Calculated properties

compound; space group; case; theory; electron affinity [eV]
monoclinic Cu₂Na₂S₄Zr(010) surface; C2/m, #12; 7.4 Å film; r²SCAN; 3.33